r2SCAN meta-GGA run on Cd4SSe3 (R-3m) finished: formation energy = -0.7 eV/atom
DFT (PBEsol) run on BrClI2MgNa2 (Immm) finished: lowest optical phonon at the zone centre (negative if imaginary) = -64.29 cm⁻¹, mean electronic relative permittivity = 3.429, long-wavelength refractive index (mean over directions) = 1.852
r2SCAN meta-GGA run on F6HgNi (R-3) finished: formation energy = -1.7 eV/atom
PBEsol+SOC run on Mn2O4Sn (Cmmm) finished: mean electron effective mass = 0.35 m_e